First-principles data

Ga2Te5 (digallium pentatelluride) [I4/m], Te-site Ta (3-fold site), 1 of 20 replaced by DFT (PBEsol) (remark: doubtful: the moment doesn't fit the electron count, so bands are partly filled on this k-mesh) => net spin moment of the cell 0.850 μB, largest spin moment on one atom 0.327 μB